formula	symmetry	theory	states at the Fermi level [per eV per atom]
Ru<sub>5</sub>Pt	#38	r2SCAN	0.73